Simulation summary

Experimentally, CaMoO4 (I41/a) has a thermal conductivity of 0.04 W/(cm K), or 4 W/(m K) (scheelite, single crystal).
Q: What does Boltzmann equation in r2SCAN give for scheelite-type CaMoO4 (I41/a)?
A: The relative coherence contribution to the lattice thermal conductivity at room temperature (BTE, r2SCAN) is 10.88 %, the highest-to-lowest directional ratio of lattice thermal conductivity κl at room temperature obtained by solving the BTE with r2SCAN force constants is 1.09, the minimum over directions of the r2SCAN lattice thermal conductivity (LTC) at room temperature is 3.30 W/m·K, the mean phonon Γ/ω at room temperature (r2SCAN BTE) is 2.42 % and the r2SCAN BTE lattice thermal conductivity at room temperature, averaged over x, y and z is 3.50 W/m·K.

Task: estimate the Boltzmann equation in r2SCAN result for orthorhombic NaGe2N3 (Cmc21).
Answer: relative coherence contribution to the lattice thermal conductivity at room temperature (BTE, r2SCAN) 0.98 %, highest-to-lowest directional ratio of lattice thermal conductivity κl at room temperature obtained by solving the BTE with r2SCAN force constants 1.31, minimum principal component of κph(300 K) from the BTE at the r²SCAN level 25.00 W/m·K, mean phonon Γ/ω at room temperature (r2SCAN BTE) 0.72 % and r2SCAN direction-averaged lattice thermal conductivity κL at room temperature 29.76 W/m·K

Q: What does Boltzmann equation in r2SCAN give for monoclinic TaNbO4 (C2/m)?
A: The relative coherence contribution to the lattice thermal conductivity at room temperature (BTE, r2SCAN) is 1.88 %, the highest-to-lowest directional ratio of lattice thermal conductivity κl at room temperature obtained by solving the BTE with r2SCAN force constants is 1.65, the minimum principal component of κph(300 K) from the BTE at the r²SCAN level is 8.97 W/m·K, the mean phonon Γ/ω at room temperature (r2SCAN BTE) is 1.14 % and the r2SCAN BTE lattice thermal conductivity at room temperature, averaged over x, y and z is 11.29 W/m·K.

Q: What does Boltzmann equation in r2SCAN give for Al2SiTe (I-42d)?
A: The relative coherence contribution to the lattice thermal conductivity at room temperature (BTE, r2SCAN) is 1.00 %, the highest-to-lowest directional ratio of lattice thermal conductivity κl at room temperature obtained by solving the BTE with r2SCAN force constants is 1.10, the minimum principal component of κph(300 K) from the BTE at the r²SCAN level is 14.77 W/m·K, the mean phonon Γ/ω at room temperature (r2SCAN BTE) is 0.70 % and the r2SCAN direction-averaged lattice thermal conductivity κL at room temperature is 15.8 W/m·K.

Q: What does Boltzmann equation in r2SCAN give for Ag3TaS4 (P-43m)?
A: The relative coherence contribution to the lattice thermal conductivity at room temperature (BTE, r2SCAN) is 4.28 %, the highest-to-lowest directional ratio of lattice thermal conductivity κl at room temperature obtained by solving the BTE with r2SCAN force constants is 1.00, the minimum principal component of κph(300 K) from the BTE at the r²SCAN level is 2.18 W/m·K, the mean phonon Γ/ω at room temperature (r2SCAN BTE) is 6.13 %, the r2SCAN BTE lattice thermal conductivity at room temperature, averaged over x, y and z is 2.18 W/m·K and the average lattice thermal conductivity at room temperature for a grain size of 50 nm (r2SCAN) is 0.9 W/m·K.

Q: What does Boltzmann equation in r2SCAN give for orthorhombic Be2PN3 (Cmc21)?
A: The relative coherence contribution to the lattice thermal conductivity at room temperature (BTE, r2SCAN) is 0.17 %, the highest-to-lowest directional ratio of lattice thermal conductivity κl at room temperature obtained by solving the BTE with r2SCAN force constants is 1.42, the minimum principal component of κph(300 K) from the BTE at the r²SCAN level is 96.47 W/m·K, the mean phonon Γ/ω at room temperature (r2SCAN BTE) is 0.20 % and the r2SCAN direction-averaged lattice thermal conductivity κL at room temperature is 115.0 W/m·K.

When LiNbO3 (R3c) is measured, the thermal conductivity is 0.042 W/(cm K) (300 K).
Task: estimate the Boltzmann equation in r2SCAN result for ferroelectric lithium niobate (R3c).
Answer: relative coherence contribution to the lattice thermal conductivity at room temperature (BTE, r2SCAN) 10.13 %, highest-to-lowest directional ratio of lattice thermal conductivity κl at room temperature obtained by solving the BTE with r2SCAN force constants 1.34, minimum over directions of the r2SCAN lattice thermal conductivity (LTC) at room temperature 4.12 W/m·K, mean phonon Γ/ω at room temperature (r2SCAN BTE) 2.99 % and r2SCAN BTE lattice thermal conductivity at room temperature, averaged over x, y and z 4.59 W/m·K

Q: What does Boltzmann equation in r2SCAN+rVV10 give for cubic HgCd3S4 (P-43m)?
A: The relative coherence contribution to the lattice thermal conductivity at room temperature (BTE, r2SCAN) is 5.93 %, the highest-to-lowest directional ratio of lattice thermal conductivity κl at room temperature obtained by solving the BTE with r2SCAN force constants is 1.00, the minimum principal component of κph(300 K) from the BTE at the r²SCAN level is 2.01 W/m·K, the mean phonon Γ/ω at room temperature (r2SCAN BTE) is 2.54 % and the r2SCAN BTE lattice thermal conductivity at room temperature, averaged over x, y and z is 2.01 W/m·K.

Q: What does Boltzmann equation in r2SCAN+rVV10 give for triclinic SbSiSe (P-1)?
A: The relative coherence contribution to the lattice thermal conductivity at room temperature (BTE, r2SCAN) is 0.98 %, the highest-to-lowest directional ratio of lattice thermal conductivity κl at room temperature obtained by solving the BTE with r2SCAN force constants is 10.05, the minimum principal component of κph(300 K) from the BTE at the r²SCAN level is 0.96 W/m·K, the mean phonon Γ/ω at room temperature (r2SCAN BTE) is 0.93 % and the direction-averaged lattice thermal conductivity κL at room temperature from dispersion-corrected r2SCAN is 4.54 W/m·K.

Task: estimate the Boltzmann equation in r2SCAN+rVV10 result for tetragonal AgMg2AlTe4 (I-42m).
Answer: relative coherence contribution to the lattice thermal conductivity at room temperature (BTE, r2SCAN) 2.65 %, κL,max/κL,min (r2SCAN+vdW, 300 K) 1, minimum over directions of the lattice thermal conductivity (LTC) at room temperature using r²SCAN with a dispersion correction 2.72 W/m·K, mode-averaged phonon linewidth normalized by frequency at room temperature in r2SCAN with van der Waals corrections 1.5 % and r2SCAN BTE lattice thermal conductivity at room temperature, averaged over x, y and z 2.72 W/m·K

Task: estimate the Boltzmann equation in r2SCAN result for orthorhombic BaYCuS3 (Cmcm).
Answer: relative coherence contribution to the lattice thermal conductivity at room temperature (BTE, r2SCAN) 5.89 %, highest-to-lowest directional ratio of lattice thermal conductivity κl at room temperature obtained by solving the BTE with r2SCAN force constants 2.04, minimum principal component of κph(300 K) from the BTE at the r²SCAN level 1.71 W/m·K, mean phonon Γ/ω at room temperature (r2SCAN BTE) 2.25 % and r2SCAN BTE lattice thermal conductivity at room temperature, averaged over x, y and z 2.47 W/m·K

Task: estimate the Boltzmann equation in r2SCAN result for monoclinic magnesium sesquicarbide (C2/m).
Answer: relative coherence contribution to the lattice thermal conductivity at room temperature (BTE, r2SCAN) 2.03 %, highest-to-lowest directional ratio of lattice thermal conductivity κl at room temperature obtained by solving the BTE with r2SCAN force constants 1.41, minimum principal component of κph(300 K) from the BTE at the r²SCAN level 12.46 W/m·K, mean phonon Γ/ω at room temperature (r2SCAN BTE) 1.57 %, r2SCAN BTE lattice thermal conductivity at room temperature, averaged over x, y and z 14.30 W/m·K and average lattice thermal conductivity at room temperature for a grain size of 20 nm (r2SCAN) 6.92 W/m·K

Q: What does Boltzmann equation in r2SCAN give for monoclinic Cu2ZnGeSeS3 (Cm)?
A: The relative coherence contribution to the lattice thermal conductivity at room temperature (BTE, r2SCAN) is 1.76 %, the highest-to-lowest directional ratio of lattice thermal conductivity κl at room temperature obtained by solving the BTE with r2SCAN force constants is 1.18, the minimum principal component of κph(300 K) from the BTE at the r²SCAN level is 6.72 W/m·K, the mean phonon Γ/ω at room temperature (r2SCAN BTE) is 2.40 % and the r2SCAN direction-averaged lattice thermal conductivity κL at room temperature is 7.19 W/m·K.

Task: estimate the Boltzmann equation in r2SCAN+rVV10 result for tetragonal NaAlTe2 (I4/mcm).
Answer: relative coherence contribution to the lattice thermal conductivity at room temperature (BTE, r2SCAN) 13.97 %, highest-to-lowest directional ratio of lattice thermal conductivity κl at room temperature obtained by solving the BTE with r2SCAN force constants 3.77, minimum principal component of κph(300 K) from the BTE at the r²SCAN level 0.53 W/m·K, mean phonon Γ/ω at room temperature (r2SCAN BTE) 6.84 % and r2SCAN BTE lattice thermal conductivity at room temperature, averaged over x, y and z 1.01 W/m·K

Q: What does Boltzmann equation in r2SCAN give for skutterudite Sn3Ir2S3?
A: The relative coherence contribution to the lattice thermal conductivity at room temperature (BTE, r2SCAN) is 2.00 %, the highest-to-lowest directional ratio of lattice thermal conductivity κl at room temperature obtained by solving the BTE with r2SCAN force constants is 1.17, the minimum principal component of κph(300 K) from the BTE at the r²SCAN level is 9.34 W/m·K, the mean phonon Γ/ω at room temperature (r2SCAN BTE) is 0.60 % and the r2SCAN BTE lattice thermal conductivity at room temperature, averaged over x, y and z is 9.88 W/m·K.

Task: estimate the Boltzmann equation in r2SCAN result for tetragonal BeCdSi2P4 (I-4).
Answer: relative coherence contribution to the lattice thermal conductivity at room temperature (BTE, r2SCAN) 0.34 %, highest-to-lowest directional ratio of lattice thermal conductivity κl at room temperature obtained by solving the BTE with r2SCAN force constants 1.05, minimum principal component of κph(300 K) from the BTE at the r²SCAN level 19.56 W/m·K, mean phonon Γ/ω at room temperature (r2SCAN BTE) 0.43 % and r2SCAN BTE lattice thermal conductivity at room temperature, averaged over x, y and z 20.23 W/m·K